DFT results

[r²SCAN+rVV10] HfO2(-111) (monoclinic, fluorinated surface, 18.3 F/nm²), top Hf atom (originally bonded to already come out onto the surface, 6.3 Å from its site, and has 6 F) carrying 1 CH3 (the surface has 1 F fewer), in a rebuilt form of the surface, 1.31 nm² cell (remark: the surface has many rebuilt forms, and lower ones may exist; the surface is metastable, as it has a lower form): net Bader charge on the Hf atom = 2.72 e, total Bader charge of the ligands = -0.53 e, distance the Hf atom is displaced outwards = 0.05 angstrom, smallest bond length linking the hafnium atom to the surface = 2.18 angstrom, number of unbroken bonds between the Hf atom and the surface = 3
[r²SCAN+rVV10] HfF4(100) with one added HfF4 unit, added Hf atom (originally bonded to 6 F) carrying 3 CH3 (the surface has 3 F fewer), 1.52 nm² cell: net Bader charge on the Hf atom = 2.39 e, total Bader charge of the ligands = -1.53 e, distance the Hf atom is displaced outwards = 0.92 angstrom, smallest bond length linking the hafnium atom to the surface = 2.18 angstrom, number of unbroken bonds between the Hf atom and the surface = 2
[r²SCAN+rVV10] non-crystalline HfOF2, top Hf atom (originally bonded to 6 F) carrying 4 CH3 (the surface has 4 F fewer), 1.39 nm² cell (remark: one site of one small amorphous model): net Bader charge on the Hf atom = 2.44 e, total Bader charge of the ligands = -2.14 e, distance the Hf atom is displaced outwards = -0.02 angstrom, smallest bond length linking the hafnium atom to the surface = 2.10 angstrom, number of unbroken bonds between the Hf atom and the surface = 2
[r²SCAN+rVV10] pristine monoclinic HfO2(-111), top Hf atom (originally bonded to 6 O) carrying 1 CH3COO (the surface has 1 H on its O atoms), 1.31 nm² cell: net Bader charge on the Hf atom = 2.77 e, total Bader charge of the ligands = -0.73 e, distance the Hf atom is displaced outwards = 0.05 angstrom, smallest bond length linking the hafnium atom to the surface = 2.08 angstrom, number of unbroken bonds between the Hf atom and the surface = 6
[r²SCAN+rVV10] non-crystalline HfF4, top Hf atom (originally bonded to 6 F) carrying 4 Br (the surface has 4 F fewer), 1.39 nm² cell (remark: a state may be metastable; one site of one small amorphous model): net Bader charge on the Hf atom = 2.44 e, total Bader charge of the ligands = -2.22 e, distance the Hf atom is displaced outwards = 0.44 angstrom, smallest bond length linking the hafnium atom to the surface = 2.13 angstrom, number of unbroken bonds between the Hf atom and the surface = 2